According to LDA, GST-124 (GeSb₂Te₄) (Pbam, orthorhombic) (remark: doubtful: it includes the strain energy of another functional's geometry) has a ΔE_f of 0.01 eV/atom. In experiments on GeSb2Te4 (phase not stated), the formation enthalpy is -92 kJ/mol. At the r²SCAN level, Ca3Pd2Au7 (C2/m) shows a ΔE_f of -0.61 eV/atom. At the HSE06 level, Hg₂Cd₅MgSe₈ (Cm, monoclinic) shows a ΔE_f of -0.73 eV/atom. At the PET-OMAD-S (machine-learned potential) level, Ba₂Zn₂SiSn (P6̄m2, hexagonal) shows a ΔE_f of -0.43 eV/atom. According to HSE06, Ga₅ZnAg₆ (C2/m, monoclinic) (remark: doubtful: it includes the strain energy of another functional's geometry) has a ΔE_f of 0.00 eV/atom. At the MS1 level, Ba3Cu6Si2Ge (C2/m) (remark: doubtful: it includes the strain energy of another functional's geometry) shows a ΔE_f of -0.23 eV/atom. According to MACE-MPA-0 (machine-learned potential), MoWPt2Pd2 (Pmm2) has a ΔE_f of -0.26 eV/atom. According to AM05, InPt₄Pd₄ (I4/mmm, tetragonal) (remark: doubtful: it includes the strain energy of another functional's geometry) has a ΔE_f of -0.21 eV/atom. At the PBEsol level, V₂ScLaO₈ (I4̄m2, tetragonal) shows a ΔE_f of -2.91 eV/atom. According to LDA, MoTa₅Si₈ (Amm2, orthorhombic) (remark: doubtful: it includes the strain energy of another functional's geometry) has a ΔE_f of -0.43 eV/atom. At the PET-OMAD-S (machine-learned potential) level, Y3PtAl3Si2 (P-62m) shows a ΔE_f of -0.93 eV/atom. According to PBEsol, AgAuSc (I4mm, tetragonal) has a ΔE_f of -0.63 eV/atom. At the PBEsol level, HfH₂Se₂ (C2/m, monoclinic) (remark: doubtful: it relaxed to a cell whose proportions differ from the given one's by over 8%) shows a ΔE_f of -0.79 eV/atom. At the PBEsol level, Sn₂Ga₃AgCa₃ (P6̄2m, hexagonal) shows a ΔE_f of -0.51 eV/atom. At the r2SCAN+rVV10 level, In₂AuPd (Fm3̄m, cubic) shows a ΔE_f of -0.33 eV/atom. At the SG4 level, La₄CaN₄ (I4/m, tetragonal) (remark: doubtful: it includes the strain energy of another functional's geometry) shows a ΔE_f of -1.14 eV/atom. According to MS-B86bl, Au₄CaP₂ (P4₂/mnm, tetragonal) (remark: doubtful: it includes the strain energy of another functional's geometry) has a ΔE_f of -0.30 eV/atom. At the MS-PBEl level, RuMo₅Nb₆ (Immm, orthorhombic) (remark: doubtful: it includes the strain energy of another functional's geometry) shows a ΔE_f of -0.19 eV/atom. According to r²SCAN, Ni₆HfSi₆ (P6/mmm, hexagonal) has a ΔE_f of -0.53 eV/atom. At the LDA+SOC level, AuPdSb₂ (P3̄m1, trigonal) shows a ΔE_f of -0.26 eV/atom. At the HSE06 level, InHf₃P (Cmcm, orthorhombic) shows a ΔE_f of -0.68 eV/atom. According to r²SCAN, Ag₅Pd₄ (I4/mmm, tetragonal) has a ΔE_f of -0.07 eV/atom. According to mBEEF, Cu₂GeSSe₂ (Imm2, orthorhombic) (remark: doubtful: it includes the strain energy of another functional's geometry) has a ΔE_f of -0.24 eV/atom. At the LDA level, BaAg2Bi2 (P21/m) (remark: doubtful: it includes the strain energy of another functional's geometry) shows a ΔE_f of -0.44 eV/atom. According to PET-MAD-S 1.6 (machine-learned potential), Sn₈PtPd₃ (Pm3̄m, cubic) has a ΔE_f of -0.37 eV/atom. At the LDA level, NbS2 (R-3m) (remark: doubtful: it includes the strain energy of another functional's geometry) shows a ΔE_f of -1.19 eV/atom. Experimentally, NbS2 (phase not stated) has a formation enthalpy of -356 kJ/mol (298.15 K). According to LDA, PdTaTe₅ (Cmcm, orthorhombic) (remark: doubtful: it includes the strain energy of another functional's geometry) has a ΔE_f of -0.27 eV/atom. At the BEEF-vdW level, MoTaN₂ (P6̄m2, hexagonal) (remark: doubtful: it includes the strain energy of another functional's geometry) shows a ΔE_f of -0.58 eV/atom. According to LDA, Cd₄Se₂STe (Cm, monoclinic) (remark: doubtful: it includes the strain energy of another functional's geometry) has a ΔE_f of -0.49 eV/atom. According to HSE06, Al₂AuPtCa (P4/nmm, tetragonal) (remark: doubtful: it includes the strain energy of another functional's geometry) has a ΔE_f of -0.88 eV/atom. At the r2SCAN+SOC level, Cu₇Pd₂ (P3̄1m, trigonal) (remark: doubtful: it includes the strain energy of another functional's geometry) shows a ΔE_f of -0.05 eV/atom. According to optB88-vdW, PdSr₂Ba₃ (Immm, orthorhombic) has a ΔE_f of -0.22 eV/atom.